## Be₂Eu₂LaSi₄ (space group No. 38)
DFT-r2SCAN results
rigidity modulus: 67 GPa
Young modulus: 155 GPa

## LaO₄RbTi (space group No. 129)
r2SCAN+rVV10 results
rigidity modulus: 45 GPa
Young modulus: 117 GPa

## Cl₂F₅InSc₂ (space group No. 123)
r2SCAN+rVV10 results
rigidity modulus: 27 GPa
Young modulus: 71 GPa

## Lu₂O₃ (space group No. 60)
DFT-PBE results
rigidity modulus: 75 GPa
Young modulus: 194 GPa
observed: Lu2O3 (Mn2O3 type, Ia-3): shear modulus = 69.31 GPa (polycrystal, 293 K, 96% dense, resonance); Lu2O3 (cubic, Ia-3): Young's modulus = 180 GPa

## B₃O₆Y (space group No. 146)
DFT-r2SCAN results
rigidity modulus: 100 GPa
Young modulus: 254 GPa

## B₂NiRuSr (space group No. 129)
DFT-r2SCAN results
rigidity modulus: 39 GPa
Young modulus: 101 GPa

## In₂NiSn (space group No. 129), ISPIN = 1
DFT-r2SCAN results
rigidity modulus: 28 GPa
Young modulus: 73 GPa

## TaMoReB6 (space group P3m1), no spin
DFT-r2SCAN results
rigidity modulus: 250 GPa
Young modulus: 594 GPa

## Eu₃Li₄Sb₄ (space group No. 71)
r2SCAN+rVV10 results
rigidity modulus: 32.5 GPa
Young modulus: 77 GPa

## Be₅Ni₃Si (space group No. 156)
DFT-PBE results
rigidity modulus: 69 GPa
Young modulus: 182 GPa

## BaO₆Pb₂W (space group No. 11)
DFT-r2SCAN results
rigidity modulus: 14.5 GPa
Young modulus: 36 GPa

## BaHgPb (space group No. 186)
DFT-r2SCAN results
rigidity modulus: 16 GPa
Young modulus: 40 GPa

## NaAuBr2 (space group R-3m)
DFT-PBE results
rigidity modulus: 2.7 GPa
Young modulus: 8 GPa

## NiSiY (space group No. 62)
DFT-r2SCAN results
rigidity modulus: 66 GPa
Young modulus: 167 GPa

## W3Re2B2 (space group C2/c), no spin
DFT-r2SCAN results
rigidity modulus: 123 GPa
Young modulus: 331 GPa

## BCoCr (space group No. 62)
DFT-PBE results
rigidity modulus: 158 GPa
Young modulus: 402 GPa